EAM (force field) run on Au2CuAl3 [P-3m1] (remark: doubtful: the cell is unstable against strain in DFT) finished: elastic constant C11 = 103.4 GPa, elastic constant C12 = 70.49 GPa, elastic constant C13 = 55.84 GPa, elastic constant C33 = 122.3 GPa, elastic constant C44 = 1.91 GPa
DFT-PBEsol run on Pd2AuGaSn [P3m1] (remark: doubtful: the cell is unstable against strain in DFT) finished: elastic constant C11 = 163.6 GPa, elastic constant C12 = 124.5 GPa, elastic constant C13 = 92.31 GPa, elastic constant C33 = 210.5 GPa, elastic constant C44 = -31.55 GPa
PET-OMAD-S (machine-learned potential) run on KICl2 [P63/mmc] finished: elastic constant C11 = 9.79 GPa, elastic constant C12 = 12.87 GPa, elastic constant C13 = 8.50 GPa, elastic constant C33 = 25.31 GPa, elastic constant C44 = -3.73 GPa
DFT (r2SCAN) run on trigonal RbGaGeCl₆ [P312, trigonal] finished: elastic constant C11 = 27.94 GPa, elastic constant C12 = 25.88 GPa, elastic constant C13 = 11.72 GPa, elastic constant C33 = 16.89 GPa, elastic constant C44 = 7.13 GPa, highest zone-centre vibration of the computed cell = 276.5 cm⁻¹
PET-OMat-S (machine-learned potential) run on trigonal Cu₃Sc₃SeS₅ [P31m, trigonal] finished: elastic constant C11 = 83.39 GPa, elastic constant C12 = 61.17 GPa, elastic constant C13 = 45.78 GPa, elastic constant C33 = 74.15 GPa, elastic constant C44 = -26.71 GPa
HISS run on cubic Ra₂ZnSeO₆ [Fm3̄m, cubic] (remark: doubtful: the cell is unstable against strain in DFT) finished: elastic constant C11 = 109.2 GPa, elastic constant C12 = 150.3 GPa, elastic constant C44 = 106.2 GPa
PET-OMat-S (machine-learned potential) run on InSnSb [F-43m] (remark: doubtful: the cell is unstable against strain in DFT) finished: elastic constant C11 = 34.70 GPa, elastic constant C12 = 30.12 GPa, elastic constant C44 = -2.49 GPa
MACE-MPA-0 (machine-learned potential) run on cubic V₃Te [Pm3̄m, cubic] finished: elastic constant C11 = 125.5 GPa, elastic constant C12 = 159.4 GPa, elastic constant C44 = 58.10 GPa
PET-OMAD-S (machine-learned potential) run on tetragonal ZrNbTa₂Ge₂ [P4mm, tetragonal] finished: elastic constant C11 = 194.1 GPa, elastic constant C12 = 200.9 GPa, elastic constant C13 = 93.24 GPa, elastic constant C33 = 324.8 GPa, elastic constant C44 = 54.99 GPa
SevenNet-l3i5 (machine-learned potential) run on tetragonal Ba₂SrRuS₆ [I4/m, tetragonal] (remark: doubtful: the cell is unstable against strain in DFT) finished: elastic constant C11 = 70.45 GPa, elastic constant C12 = 74.12 GPa, elastic constant C13 = 23.53 GPa, elastic constant C33 = 92.03 GPa, elastic constant C44 = 13.23 GPa
PET-OMat-S (machine-learned potential) run on tetragonal TiVGe [P4/nmm, tetragonal] finished: elastic constant C11 = 166.0 GPa, elastic constant C12 = 172.3 GPa, elastic constant C13 = 92.31 GPa, elastic constant C33 = 290.4 GPa, elastic constant C44 = 76.61 GPa
DFT-PBEsol run on cubic MnRhPtIn [F4̄3m, cubic] (remark: doubtful: the cell is unstable against strain in DFT) finished: elastic constant C11 = 127.4 GPa, elastic constant C12 = 212.5 GPa, elastic constant C44 = 98.45 GPa